| Formula | Symmetry | Functional | Magnetic moment per atom [μB/atom] |
|---|---|---|---|
| orthorhombic Ti2WB4 (titanium tungsten boride) | Imm2 | r²SCAN | 0.00 |
| trigonal HgGe5Si2SbAs | P3m1 | r²SCAN | 0.00 |
| cubic Zn3WN4 (zinc tungsten nitride) | P-43m | r²SCAN | 0.00 |
| orthorhombic KBa2CoO4(O2) | Ibam | r²SCAN+U | 0.00 |